Q: What does DFT-r2SCAN give for orthorhombic HfB₂O₅ in Pmn2₁, #31?
A: The density is 6.35 g/cm³, the energy above competing phases is 102 meV/atom and the cohesive energy is 7.06 eV/atom.

Task: estimate the r²SCAN+rVV10 result for hexagonal HoHCl₂ in P6₃/mmc, #194.
Answer: density 5.16 g/cm³ and energy above competing phases -48 meV/atom

Q: What does r²SCAN+rVV10 give for Ag3CdIn4 in R-3m?
A: The density is 8.84 g/cm³, the energy above competing phases is 72 meV/atom, the cohesive energy is 2.65 eV/atom and the states at Fermi level is 0.32 per eV per atom.

Task: estimate the r²SCAN+rVV10 result for tetragonal ordered Ge₀.₇₅Si₀.₂₅S₂ in P4̄m2, #115.
Answer: density 3.18 g/cm³, energy above competing phases 38 meV/atom and cohesive energy 3.92 eV/atom

Q: What does DFT-r2SCAN give for Hf(CN2)2 in Pn-3m?
A: The density is 2.09 g/cm³, the energy above competing phases is 196 meV/atom and the cohesive energy is 6.28 eV/atom.

Task: estimate the DFT-r2SCAN result for SmB3O6 in C2/c.
Answer: density 4.67 g/cm³ and energy above competing phases 9 meV/atom

Task: estimate the r²SCAN+U result for orthorhombic copper palladium oxide (CuPdO₂) in Pmmm, #47.
Answer: density 7.16 g/cm³, energy above competing phases 60 meV/atom and states at Fermi level 0.14 per eV per atom

Task: estimate the DFT-r2SCAN result for Cd2GeSiAs2P2 in P1.
Answer: density 4.82 g/cm³, energy above competing phases 20 meV/atom and cohesive energy 3.10 eV/atom

Task: estimate the DFT-r2SCAN result for Sc4GeS3 in Pmmm.
Answer: density 3.89 g/cm³, energy above competing phases 14 meV/atom and states at Fermi level 0.37 per eV per atom

Task: estimate the DFT-r2SCAN result for tetragonal silver gold antimonide (Ag₂AuSb) in I4/mmm, #139.
Answer: density 11.43 g/cm³, energy above competing phases 102 meV/atom, cohesive energy 2.88 eV/atom and states at Fermi level 0.33 per eV per atom

Q: What does DFT-r2SCAN give for trigonal lutetium indium nitride (LuInN₂) in P3m1, #156?
A: The density is 9.02 g/cm³, the energy above competing phases is 129 meV/atom and the cohesive energy is 5.03 eV/atom.

Q: What does DFT-r2SCAN give for K4In3GaP4 in Pm?
A: The density is 3.41 g/cm³, the energy above competing phases is 13 meV/atom and the cohesive energy is 2.77 eV/atom.

Q: What does r²SCAN+U give for Ba3Mn7O10 in Cmcm?
A: The density is 5.65 g/cm³ and the energy above competing phases is 4 meV/atom.

Task: estimate the r²SCAN+U result for trigonal gallium vanadium oxide (Ga₄V₂O₉) in P3̄c1, #165.
Answer: density 5.89 g/cm³ and energy above competing phases 41 meV/atom

Task: estimate the r²SCAN+U result for monoclinic rubidium nickel oxide (Rb₃NiO₃) in P2₁/c, #14.
Answer: density 4.31 g/cm³ and energy above competing phases 16 meV/atom

Task: estimate the DFT-r2SCAN result for rhombohedral HfTaW₃Re intermetallic in R3m, #160.
Answer: density 17.39 g/cm³, energy above competing phases 126 meV/atom, cohesive energy 7.75 eV/atom and states at Fermi level 0.56 per eV per atom